## AlMe2(OiPr) adsorbed on bare NiAl(110), coverage 1.08 × 10¹⁴ cm⁻², molecular state
r2SCAN+rVV10 results
closest bonding distance of adsorbate Al to surface Ni: 2.56 Å
closest bonding distance of adsorbate O to surface Al: 1.84 Å
largest change in aluminum-oxygen bond length on adsorption: 0.166 Å
largest change in aluminum-carbon bond length on adsorption: 0.045 Å
largest change in carbon-oxygen bond length on adsorption: 0.044 Å

## (CH3)2AlCl adsorbed on unterminated Ni(111), coverage 1.20 per nm², reacted: split into AlCH3Cl (on Ni) and CH3 (on Ni), 1 Al-C bond opened
vdW-DF2 results
closest bonding distance of adsorbate Al to surface Ni: 2.43 Å